Simulation summary

Co1 Fe1 Ni1(11$\bar{2}$0) surface in P3m1, d$_{slab}$ = 3.7 Å by SevenNet-0 (machine-learned potential) => surface formation energy 2.21 J/m²
Hf1 Nb1 O8 Ti1 Zr1 in Pmmm by MACE-MPA-0 (machine-learned potential) => polycrystalline shear modulus in the Voigt-Reuss-Hill approximation 84.87 GPa, Young's modulus E in the Hill approximation 223.7 GPa, highest Gamma-point phonon wavenumber of the calculated cell 753.3 cm-1, VRH Poisson's ratio 0.318, speed of sound (longitudinal, polycrystalline) 7.245 km s⁻¹, polycrystalline shear wave velocity 3.743 km s⁻¹